Calculated properties

an O vacancy near the interface of nitrided SiO2 on Si(001), 2.7 Å into the amorphous SiO2 from interface 1, at a site bonded to 2 Si | hybrid DFT (HSE06) (remark: one site in one model; shallow levels aren't counted) | stable charge across the gap of Si 0.00 e
Ruddlesden-Popper Sr5Ti4O13 with 1 Ca for Sr in 2 formula units, stress-free, space group P1, the ideal Ruddlesden-Popper cell's axes a ≤ b, single domain at 0 K and fixed strain | r2SCAN+rVV10 with PBEsol's Born charges and ε∞ (remark: this method missed its lab check; the cell is polar, so this may be a frozen ferroelectric's response) | permittivity between fields of ±1 MV/cm (along a) 163 | polarization induced by 1 MV/cm (along a, in the stiffer sense) 14.22 μC/cm² | energy density stored at 1 MV/cm (along a, in the stiffer sense) 5.23 J/cm³ | polarization induced by 1 MV/cm (along a, in the softer sense) 14.48 μC/cm² | energy density stored at 1 MV/cm (along a, in the softer sense) 5.33 J/cm³
clean Si0.5Ge0.5(100)-p(2×2) with buckled dimers, O atom (bonded to Mo) of intact adsorbed MoO2Cl2, coverage 0.82 per nm² | r2SCAN ΔSCF on r2SCAN+rVV10 geometries (remark: not checked against measurements; one random arrangement of the alloy; at best metastable, as a reacted form is lower) | initial-state part of the O 1s shift (relative to O bonded to Mo in gaseous MoO2Cl2) 0.35 eV
GeS2 in the amorphous state, one Ne atom, at one cell's lowest site, centred 3.13 Å from the nearest atom of the undisturbed glass, closest contact Ne to S 3.15 Å | r2SCAN+rVV10 (remark: not checked against measurements; a learned potential made the glass) | solution energy (from the free gas, negative if bound) -0.10 eV | zero-point correction to the solution energy 0.01 eV